We ran RPBE on a cluster of 6 Rh atoms on TiN(111) where the next N layer is replaced in full by NH (putative global minimum, unreacted with the surface) (remark: the same calculation in r2SCAN+rVV10 missed its lab check; rests on an intact structure that is metastable against reacting with the surface; an idealized termination) and found that its energy gain per atom on clustering of isolated adatoms (positive if clustering is favourable) is 1.26 eV, its E_(N−1) + E1 − EN (adsorbed clusters and isolated adatom) is 1.93 eV, its ΔE per atom relative to bulk metal is 2.06 eV, its binding energy per atom relative to free atoms (positive = bound) is 2.93 eV, its splitting energy into 4-atom + 2-atom adsorbed clusters is 3.06 eV and its splitting energy into 3-atom + 3-atom adsorbed clusters is 4.04 eV.

When a 2-atom Mo cluster on Ru(0001), with a full layer of H in fcc hollows (lowest-energy configuration found, surface reaction allowed) is calculated with DFT (PBEsol) (remark: the same calculation in r2SCAN+rVV10 missed its lab check; it reacts with the surface, and a lower structure may well be missing), the energy gain per atom on clustering of isolated adatoms (positive if clustering is favourable) is 0.71 eV, the ΔE per atom relative to bulk metal is 1.86 eV and the binding energy per atom relative to free atoms (positive = bound) is 5.25 eV.

When a 2-atom Co cluster on α-cristobalite SiO2(101) with 4.9 F per nm² (lowest form found, unreacted with the surface) is calculated with rev-vdW-DF2 (remark: the same calculation in r2SCAN+rVV10 missed its lab check; the flat form isn't level), the energy gain per atom on clustering of isolated adatoms (positive if clustering is favourable) is 1.44 eV, the E_(N−1) + E1 − EN (adsorbed clusters and isolated adatom) is 2.88 eV, the ΔE per atom relative to bulk metal is 3.58 eV and the binding energy per atom relative to free atoms (positive = bound) is 1.59 eV.

When a 4-atom Mo cluster on bare C54-TiSi2(001) (lowest form found, unreacted with the surface) is calculated with r²SCAN+rVV10 (remark: this method missed its lab check; rests on an intact structure that is metastable against reacting with the surface; the thin slab distorts; the surface is metastable, as it has a lower form), the energy gain per atom on clustering of isolated adatoms (positive if clustering is favourable) is 0.86 eV, the E_(N−1) + E1 − EN (adsorbed clusters and isolated adatom) is 1.79 eV, the ΔE per atom relative to bulk metal is 1.26 eV, the binding energy per atom relative to free atoms (positive = bound) is 4.73 eV and the splitting energy into 2-atom + 2-atom adsorbed clusters is 1.88 eV.